Calculated properties

Au7Cu2 in C2/m was studied in WC, where its D(E) averaged from about 0.2 eV below to about 0.2 eV above E$_F$ equals 0.293 states/eV per atom.
TiSi$_3$O$_8$ in P2/m (+1.5% biaxial strain in the (001) plane, other dimensions held) was studied in optB88-vdW, where its reciprocal of the direction-averaged inverse hole effective mass equals 1.590 m_e, its elastic strain energy equals 7.605 meV per atom and its average in-plane stress (σ$_{xx}$ + σ$_{yy}$)/2 (tensile > 0) equals 8.960 GPa.
Within HSE06, Mg$_2$MnCl$_6$ in C2/m (spins alternating (001) planes) is found to have a calculated bandgap energy of 4.91 eV.
Within PBEsol, Nb$_8$Rh in Fmmm (remark: without LO-TO splitting) is found to have a highest-frequency Γ mode without LO–TO splitting of 220 1/cm.
Hf$_2$Sn$_3$S$_4$Se$_6$ in P3m1 (-1.5% biaxial strain in the (0001) plane) was studied in rev-vdW-DF2, where its volume equals 24.1 Å3/atom.
Within HSE06, GdAsSO$_2$ in Cm is found to have a largest on-site spin moment of 6.853 Bohr magnetons.
MoReS$_4$ in P$\bar{3}$m1 (at 1.5 GPa) was studied in r2SCAN+D3(BJ), where its calculated bandgap energy equals 0.00 eV.
chalcopyrite ZnSnN$_2$ was studied in MACE-MPA-0 (machine-learned potential), where its ΔE$_f$ equals 0.01 eV atom⁻¹.